DFT results

When CdHf (P4/nmm) is calculated with DFT (r2SCAN), the incompressibility is 88 GPa.
We ran DFT (r2SCAN) on PbNa2S2 (P-3m1) and found that its volumetric mass density is 4.33 g/cm³ and its cohesive energy is 3.18 eV/atom.
When Zr2Cu3LiO6 (C2/m) is calculated with the study of doping limits (r2SCAN, against HSE06's band edges), the Fermi-level limit for hole doping, measured upward from the top of the valence band is 0.57 eV and the n-type dopability limit below the conduction-band minimum (CBM) is 1.91 eV.
When WLi4O5 (P-1) is calculated with DFT (r2SCAN), the electron polaron level depth (E_CBM − ε_pol) is 1.88 eV, the electron self-trapping energy is 0.71 eV and the depth of the self-trapped electron level on W is 1.88 eV.
We ran r2SCAN+D4 on orthorhombic Bi2Se3 (Pnma) and found that its net magnetic moment μ is 0.00 μB/atom.
When La8In (I4/mmm) (face: (0 0 1)) is calculated with r2SCAN, with faces that a learned potential relaxed and DFT didn't, the formation energy of a 5 nm nanoparticle from MLIP-relaxed slabs (no DFT relaxation) is 0.132 eV/atom.
When VAlLi3S4 (P2_1/m) is calculated with hybrid DFT (HSE06), the calculated electronic band gap is 3.37 eV.
When the (201) surface of La2Th3O (C2/m) is calculated with DFT (r2SCAN), the γ_surf is 0.94 J/m².
When Mg3PN (Pnma) is calculated with hybrid DFT (HSE06), the calculated minimum direct energy gap is 2.37 eV.
When Y7TiGeW7O32 (P1) is calculated with r2SCAN+U, the mean atomic volume is 12.5 Å³ per atom.
When In9RbAs8Te2 (P-4m2) is calculated with r2SCAN+rVV10, the ΔHf is -0.46 eV/atom.
We ran hybrid DFT (HSE06) on Al2Be2MgN4 (P-3m1) and found that its minimum vertical separation between the two lowest conduction bands near the CBM (HSE06, up to 5 eV) is 0.21 eV.
When MoInB (Cmmm) is calculated with DFT (r2SCAN), the mean atomic volume is 14.9 Å³ per atom.
We ran hybrid DFT (HSE06) on BaLiP (P-6m2) and found that its ΔHf is -1.01 eV/atom.
We ran a hydrogen-like model (on r2SCAN's band mass) on substitutional Be on the Al site (Be_{Al}) in T2-Al2MgC2 (P-3m1) (remark: a hydrogen-like estimate) and found that its acceptor transition level of the dopant relative to the valence-band maximum is 0.02 eV and its depth of the deepest CTL from the closest band edge is 0.02 eV.
We ran DFT (r2SCAN) on the (112) facet of Au2RuTi2 (I4/mmm) and found that its vacuum work function is 4.14 eV.